compound & system & functional & remark & molecular adsorption energy, E(surface + molecule) − E(surface) − E(molecule) [eV] \\
\hline
amorphous Ta2O5 with 4.7 OH per nm² & MoCl5 adsorbed on a full inhibitor layer of aniline (bound by aniline + OH* → C6H6N* + H2O; 3.9 per nm²), less one molecule per cell,, 1.27 nm² cell & HSE06-D3(BJ)//r²SCAN+rVV10 & not checked against measurements; one patch of a glass that a learned potential made; the adsorbed precursor is ionized, so this holds only at about one per cell; the slab has a lower form & -1.30 \\
a-HfO$_{2}$ (6.7 OH/nm²) & H2 adsorbed on a full inhibitor layer of butylphosphonic acid (bound by BuPO3H2 + OH* → PC4H10O3* + H2O; 3.3 per nm²), lateral cell area: 1.19 nm² & ωB97M-V//r²SCAN+rVV10 & r2SCAN+rVV10 missed its lab check on layers' densities and losses; one patch of a glass that a learned potential made & -0.02 \\
bare Ru(0001) & tetrakis(dimethylamido)hafnium adsorbed on a full inhibitor layer of butanoic acid (bound by nPrCOOH → C4H7O2* + ½ H2; 6.3 per nm²), 1.57 nm² cell & optB88-vdW//r²SCAN+rVV10 & not checked against measurements & -0.76 \\
a-Al$_{2}$O$_{3}$ (7.2 OH/nm²) & isopropoxodimethylaluminium adsorbed on a full inhibitor layer of bis(dimethylamino)dimethylsilane (bound by SiMe2(NMe2)2 + H* → SiC4H12N* + C2H7N; 1.8 per nm²), lateral cell area: 1.11 nm² & rev-vdW-DF2//r²SCAN+rVV10 & not checked against measurements; one patch of a glass that a learned potential made; the slab has a lower form & -1.68 \\
Si(100) (2×1) reconstructed surface with every dimer atom capped by one H & 3-hexyne adsorbed, lateral cell area: 1.18 nm² & r²SCAN+rVV10 & not checked against measurements & -0.36 \\
bare tungsten(110) & HfCl4 adsorbed on a full inhibitor layer of butanoic acid (bound by nPrCOOH → C4H7O* + O* + ½ H2; 4.0 per nm²), lateral cell area: 1.48 nm² & r²SCAN+rVV10 & not checked against measurements & -1.37 \\
bare Mo(110) & isopropanol adsorbed, 1.12 nm² cell & RPBE//r²SCAN+rVV10 & not checked against measurements & -0.13 \\
bare TiN(100) surface & bis(ethylbenzene)molybdenum adsorbed on a full inhibitor layer of bis(dimethylamino)dimethylsilane (bound by SiMe2(NMe2)2 → SiC4H12N* + C2H6N*; 1.1 per nm²), less one molecule per cell,, lateral cell area: 1.78 nm² & rev-vdW-DF2//r²SCAN+rVV10 & not checked against measurements; a structure isn't fully relaxed & -0.65 \\
a-Si$_{3}$N$_{4}$ with 4.3 NH$_{2}$/nm² and 4.3 NH/nm² & (cyclopentadienyl)tris(dimethylamido)hafnium adsorbed on a full inhibitor layer of acetic acid (bound by AcOH + NH2* → C2H3O2* + NH3; 4.3 per nm²), lateral cell area: 1.16 nm² & r²SCAN+rVV10 & not checked against measurements; one patch of a glass that a learned potential made; the slab has a lower form & -0.88 \\
Mo native oxide, modeled as a-MoO$_{3}$ with 4.1 OH/nm² & MoCl5 adsorbed on a full inhibitor layer of aniline (bound by aniline + OH* → C6H6N* + H2O; 2.7 per nm²), less one molecule per cell,, lateral cell area: 1.46 nm² & rev-vdW-DF2//r²SCAN+rVV10 & not checked against measurements; one patch of a glass that a learned potential made & -1.66 \\
bare copper(111) & bis(ethylcyclopentadienyl)ruthenium adsorbed on a full inhibitor layer of 1-octanethiol (bound by OctSH → C8H17S* + ½ H2; 6.1 per nm²), lateral cell area: 1.48 nm² & r²SCAN+rVV10 & not checked against measurements & -0.45 \\
amorphous SiO2 with 4.1 OH per nm² & tetrakis(ethylmethylamido)hafnium adsorbed on a full inhibitor layer of butylphosphonic acid (bound by BuPO3H2 + OH* → PC4H10O3* + H2O; 3.4 per nm²), less one molecule per cell,, 1.45 nm² cell & r²SCAN+rVV10 & not checked against measurements; one patch of a glass that a learned potential made; the slab has a lower form & -1.62 \\
a-TiO$_{2}$ (4.1 OH/nm²) & bis(ethylcyclopentadienyl)ruthenium adsorbed on a full inhibitor layer of pyridine (bound by pyridine + H* → C5H6N*; 1.4 per nm²), less one molecule per cell,, lateral cell area: 1.46 nm² & r²SCAN+rVV10 & not checked against measurements; one patch of a glass that a learned potential made & -1.00 \\
disordered RuO$_{2}$ on Ru(0001) with an OH density of 3.8 nm⁻² (ruthenium native-oxide model) & acetic acid adsorbed, lateral cell area: 1.57 nm² & optB88-vdW//r²SCAN+rVV10 & not checked against measurements; its electronic state is in doubt; one patch of a glass that a learned potential made & -1.36 \\
bare TiSi$_{2}$ (C54) (001) & ethanol adsorbed, lateral cell area: 1.57 nm² & rev-vdW-DF2//r²SCAN+rVV10 & not checked against measurements; the slab has a lower form & -1.15 \\
a-InGaZnO$_{4}$ (6.9 OH/nm²) & HfCl4 adsorbed on a full inhibitor layer of aniline (bound by aniline + OH* → C6H6N* + H2O; 4.3 per nm²), less one molecule per cell,, lateral cell area: 1.16 nm² & rev-vdW-DF2//r²SCAN+rVV10 & not checked against measurements; includes a rearrangement of the surface; one patch of a glass that a learned potential made; the slab has a lower form & -1.04 \\
Si0.5Ge0.5(100), with OH on each dimer's Si and H on its Ge, on alternate sides of the row & butanethiol adsorbed, lateral cell area: 1.22 nm² & ωB97M-V//r²SCAN+rVV10 & not checked against measurements; one random arrangement of the alloy & -0.66 \\